DFT results

When an isolated S⁰–Br⁰ atom pair (spin-polarized (unrestricted), lowest state found) is calculated with scalar-relativistic r2SCAN, the S² expectation value at an internuclear distance of 1.1 Å is 0.76, the S² expectation value at an internuclear distance of 1.2 Å is 0.76, the S² expectation value at an internuclear distance of 1.3 Å is 0.76, the S² expectation value at an internuclear distance of 1.4 Å is 0.76, the S² expectation value at an internuclear distance of 1.5 Å is 0.76 and the S² expectation value at an internuclear distance of 1.6 Å is 0.76.

We ran HSE06 on r2SCAN geometries on an O atom (bonded to 4 In; 3.91 Å from the defect) at interstitial H (charge -1; as a hydroxyl; nearest metals Ga at 2.5 Å, Ga at 2.5 Å, In at 2.5 Å, In at 2.6 Å and In at 2.7 Å) in amorphous In-Ga oxide (In:Ga = 3:1) (remark: such values missed their lab check; a learned potential made the glass; metals trap two of the electrons, and in HSE06 such forms are almost never as stable as charge +1) and found that its ¹⁷O QCC (C_Q) is -1.87 MHz.

We ran r2SCAN on an O atom (bonded to 3 In; 3.12 Å from the defect) at an O vacancy holding one H (charge +1; as H on metal; the missing O was bonded to 3 In; nearest metals In at 2.0 Å, In at 2.5 Å, Zn at 2.8 Å, In at 2.9 Å and In at 3.3 Å) in amorphous indium gallium zinc oxide with an atomic ratio of In:Ga:Zn = 4:2:3 (remark: such values missed their lab check; a learned potential made the glass; the sign means little, as η is near 1) and found that its ¹⁷O QCC (C_Q) is 3.29 MHz and its quadrupolar asymmetry parameter ηQ is 0.96.

When O-vacancy defect in amorphous InGaZnO4 (N = 168 atoms, sample 5, EF − E_CBM = 0, with respect to ½O2) is calculated with HSE06 (relaxed in HSE06) (remark: a learned potential made the glass; not checked against measurements; corrected for the glass's own relaxation), the combined formation (lowest) and long-range migration energy, E_f + Eb, in the +2 charge state is 3.65 eV.

When Sn adsorbed on free-standing single-layer 2H-MoTe2 is calculated with dielectric-dependent range-separated hybrid r2SCAN (remark: such values missed their lab check), the trap level Et − Ev (2+/+) is 0.12 eV, the trap depth Ec − Et (2+/+) is 1.79 eV, the (+2/+1) charge transition level relative to the vacuum level is -5.28 eV, the trap level Et − Ev (+/0) is 0.77 eV, the trap depth Ec − Et (+/0) is 1.13 eV and the (+1/0) charge transition level relative to the vacuum level is -4.62 eV.

We ran ωB97M-V//ωB97X-D3(BJ) on vapor-phase Ti(SH)2 splitting into neutral Ti(SH) and SH fragments (remark: not checked against measurements) and found that its 0 K bond dissociation energy is 3.74 eV.

We ran r2SCAN on glide by [100] on the (001) slip plane of orthorhombic ZrSi2 in Cmcm (interplanar spacing at the slip plane 1.83 Å, lattice parameters c < a < b) (remark: not checked against measurements) and found that its γ_usf with in-plane atomic positions held fixed and relaxation along the plane normal is 1941 mJ/m², its u_max/u_slip on the γ-line, with relaxation only perpendicular to the slip plane is 0.5 and its maximum restoring stress, relaxation along the plane normal only is 21.96 GPa.

When the reaction SiF2I2* → SiFI2* + F* on Si-terminated MnP-type RhSi(011) (axes b < a < c) is calculated with RPBE//rev-vdW-DF2 (remark: the path may rise further; only an estimate, as no saddle converged; further bonds break past the saddle; the reactant is unbound in this method, so this means little), the ETS − EIS, with the adsorbed reactant as initial state is 0.35 eV.

When Al substituting for Ni at the coincidence interface of NiAl(110) with Ru(0001) (substituting for Ni 1.3 Å from the interface plane, one antisite atom per 0.93 nm², matched at 8:15 surface cells, rotated by 30°, Ru strained by -0.2% and -2.2%) is calculated with r2SCAN (remark: not checked against measurements; an idealized interface, with no sites tried inside the Ru), the segregation energy relative to a substitutional site in bulk NiAl (negative = favorable segregation) is -1.10 eV.

When the dissociation of adsorbed COOH into adsorbed CO2 and H on the Al/Co-terminated CoAl(110) surface is calculated with rev-vdW-DF2 (remark: not checked against measurements), the energy of reaction with all species adsorbed separately is -0.52 eV.

When a B interstitial in 4H-SiC in P63mc (4H polytype, charge 0, spin 1/2, about Cs symmetry, nucleus: C with 4 Si at 1.84 to 1.91 Å, 2.63 Å from the atom with the most spin, mean of 2 alike) is calculated with r2SCAN on HSE06 geometries (remark: this charge is never the stable one; in a test radical the isotropic part was over 25% off the all-electron value), the ¹³C Fermi contact term a is 22.2 MHz and the dipolar ¹³C hyperfine coupling constant T (A∥ = a_iso + 2T) is 2.99 MHz.

We ran harmonic transition-state theory on optB88-vdW//rev-vdW-DF2 on the reaction TiCpCl3* → Ti(cyclo[CCHCHCHCH])Cl3* + H* on Si-terminated C54-TiSi2(111) precovered with 8.8 Cl per nm² (A = 1.36 nm²) (remark: the same calculation in rev-vdW-DF2 missed its lab check on clean surfaces' barriers; the barrier may be too high, as the path starts above the reactants' lowest state; the surface itself rearranges; counts from the reactant's rearranged layer; the top may be too high, as its layer is in a higher form than the reactant's; the search may have missed a lower arrangement of the layer; may include a further rebuilding of the surface; may be too fast, as any rise to the separated fragments isn't counted) and found that its log10(sr) at 300 °C, with sr the reactive sticking coefficient without blocking by the layer is -19.6.

When the gas-phase dissociation CuI2 → CuI + I is calculated with r2SCAN-D4//ωB97X-D3(BJ) (remark: not checked against measurements; the double hybrid and the other functionals disagree), the 0 K bond dissociation energy is 2.35 eV.

We ran ωB97X-D3(BJ) on the gas-phase oxidative addition CuCl + H2 → CuH2Cl and found that its Hirshfeld atomic charge on copper in reactant 1 is 0.42 e, its H-H bond length (reacting bond, second reactant) is 0.76 angstrom and its Mayer bond order for the H-H bond of the second reactant that undergoes reaction is 1.00.

We ran HSE06-D3(BJ)//r2SCAN+rVV10 on the reaction O-H* + HfCl4 → O-HfCl3* + HCl at a full inhibitor layer of acetic acid (bound by AcOH + OH* → C2H3O2* + H2O; 3.4 per nm²) on model native oxide of W: a-WO3, 4.1 OH nm⁻² (supercell area of 1.46 nm²) (remark: not checked against measurements; from a constrained structure, not a true saddle; one patch of a glass that a learned potential made) and found that its apparent barrier (transition state vs. separated reactants) is 0.30 eV, its activation energy Ea referenced to the adsorbed state is 1.76 eV and its ΔETS, inhibited minus uninhibited surface, each at its best site is 1.16 eV.

We ran optB88-vdW//rev-vdW-DF2 on CpH adsorbed on Si-terminated tetragonal MoSi2(112) (remark: the same calculation in rev-vdW-DF2 missed its lab check) and found that its adsorption energy E_ads (negative = bound) is -1.85 eV and its formation energy referenced to gas-phase CH4 and H2 is 4.12 eV.

When the vacancy-mediated Hf self-diffusion jump in tetragonal Hf2Si in I4/mcm (3.11 Å hop along (0.19, -0.19, -0.5) in fractional coordinates) is calculated with RPBE + a wind-force scattering model (remark: the same calculation in r2SCAN missed its lab check; its sign is often wrong in transition metals), the K (= Z*w·ρ, j ∥ jump direction, negative along the electron flow) is 423 μΩ cm.

When the reaction Sc* + F* + Al(CH3)3(g) → Sc(CH3)* + AlF(CH3)2(g) at a top Sc atom (originally bonded to 6 F) on ScF3(100) surface at a six-coordinate site (cell area 1.62 nm²) is calculated with HSE06-D3(BJ)//r2SCAN+rVV10 (remark: not checked against measurements), the reaction energy ΔE for taking up the ligand is 0.51 eV.

We ran r2SCAN+rVV10 on the band of the O-H stretch of weakly hydrogen-bonded OH bonded to Al (the lower in wavenumber of 2 such; 5 modes per cell) on AlN(0001), with OH on three in four of the top Al atoms and H2O on the rest (1.0 nm² cell) (remark: the slab has an unscreened polarization field; noisy force constants) and found that its minimum harmonic wavenumber among the band's modes is 3683 1/cm, its upper end of the band's harmonic frequency range is 3744 1/cm, its vibrational wavenumber (harmonic, probing field normal to the surface) is 3717 1/cm and its infrared absorption wavenumber (harmonic approx., in-plane field) is 3710 1/cm.

We ran RPBE on rescaled PBEsol geometries on the (5 4 -1) face of cubic W in Im-3m (stepped surface with (110) terraces, unreconstructed) (remark: not checked against measurements) and found that its workfunction is 4.5 eV.

When polar orthorhombic (Pca21) HfO2 with Ce on 18.8% of the cation sites (stress-free, one quasi-random Hf26Ce6O64 cell) is calculated with r2SCAN+rVV10 (remark: not checked against measurements), the average ion-clamped dielectric constant ε∞ is 5.16.

We ran ωB97M-V//ωB97X-D3(BJ) on gas-phase fragmentation of the ZrFCl⁻ anion to ZrCl⁻ and atomic fluorine (remark: not checked against measurements; a ground state's spin is unsure) and found that its fragmentation energy at 0 K is 7.05 eV.

When the reaction 1/2 Br2(g) → Br(surface) on initially bare Si0.5Ge0.5(100), with buckled dimers (p(2×2)), after adsorbing 8.2 Br per nm² (cell area 1.23 nm²) is calculated with (RPA+rSE)@PBEsol//r2SCAN+rVV10 (remark: r2SCAN+rVV10 missed its lab check on metals; a rebuilt layer, which a real surface needn't reach; one random arrangement of the alloy), the coverage-averaged reaction energy, 0 → this coverage is -1.86 eV.

We ran PBEsol on wurtzite-type GaN with indium substituted on 8.33% of the cation sites ((0001) film, -1% biaxial strain, one Ga44In4N48 SQS) (remark: not checked against measurements) and found that its kt2 (electromechanical coupling) is 1.2 %.